Ni5AsSe2 (space group I4/mmm) was studied in r²SCAN (remark: the magnetic order is undecided), where its magnetic moment equals 0.07 Bohr magnetons per atom.
Within r²SCAN, rubidium cadmium tribromide (RbCdBr$_{3}$) (space group Pnma) is found to have a magnetic moment of 0.00 Bohr magnetons per atom.
hR24-tungsten triboride was studied in r2SCAN+rVV10, where its magnetic moment equals 0.00 Bohr magnetons per atom.
Dy$_{2}$FeN$_{3}$ (space group Immm) was studied in r²SCAN (remark: 4f moments left out), where its magnetic moment equals 0.00 Bohr magnetons per atom.
Within r2SCAN+D4, CdSiAsP (space group I212121) is found to have a magnetic moment of 0.00 Bohr magnetons per atom.
Ti$_{3}$Mn (space group Fm-3m) was studied in r²SCAN, where its magnetic moment equals 0.32 Bohr magnetons per atom.
Sr7Pa4WF44 (space group P1) was studied in r²SCAN (remark: the magnetic order is undecided), where its magnetic moment equals 0.04 Bohr magnetons per atom.
Pb$_{3}$Fe$_{2}$Te$_{2}$O$_{12}$ (space group Cc) was studied in r2SCAN+U, where its magnetic moment equals 0.00 Bohr magnetons per atom.
RhGaGe (space group P2$_{1}$/m) was studied in r²SCAN, where its magnetic moment equals 0.00 Bohr magnetons per atom.
Within r2SCAN+rVV10, LaNiZn (space group P-62m) is found to have a magnetic moment of 0.00 Bohr magnetons per atom.
Ba$_{2}$GdO$_{4}$ (space group I4/mmm) was studied in r²SCAN, where its magnetic moment equals 0.86 Bohr magnetons per atom.
Within r2SCAN+U, Gd7V8MoF48 (space group C2/m) (remark: the magnetic order is undecided) is found to have a magnetic moment of 0.56 Bohr magnetons per atom.